Simulation summary

MgO (magnesia) [No. 136] was studied in PBEsol, where its bulk elastic modulus equals 114 GPa. Experimentally, MgO (phase not stated) has a bulk modulus of 153.3 GPa (293 K, cubic, from single-crystal elastic constants). TeO<sub>3</sub> (tellurium trioxide) [No. 167] (at 6 GPa) was studied in r2SCAN, where its bulk elastic modulus equals 145 GPa. Within HSE06, Sc<sub>2</sub>Ag<sub>3</sub> [No. 139] is found to have a bulk elastic modulus of 88 GPa. Within PBEsol, Na<sub>2</sub>MoO<sub>2</sub>Se<sub>2</sub> [No. 15] is found to have a bulk elastic modulus of 12 GPa. Within PET-MAD-S 1.6 (machine-learned potential), Cs<sub>2</sub>AuBr [No. 160] is found to have a bulk elastic modulus of 10 GPa. Ca2IrCuN2 [Pmmm] was studied in PET-OMat-S (machine-learned potential), where its bulk elastic modulus equals 104 GPa. Pb3CdS2Se2 [R-3m] was studied in PBEsol, where its bulk elastic modulus equals 62 GPa. Hf<sub>3</sub>VP<sub>4</sub> [No. 156] was studied in PBEsol, where its bulk elastic modulus equals 154 GPa. Within PBEsol, Ba3Al2MoO9 [P-3m1] is found to have a bulk elastic modulus of 155 GPa. Within vdW-DF3-opt2, HfAuLi2 [F-43m] is found to have a bulk elastic modulus of 83 GPa. Within PBEsol, Lu3BiSb2O6 [C2/m] is found to have a bulk elastic modulus of 121 GPa. Within HSE06, Mn2GeSe4 [Cmmm] (remark: not the ground state) is found to have a bulk elastic modulus of 51 GPa.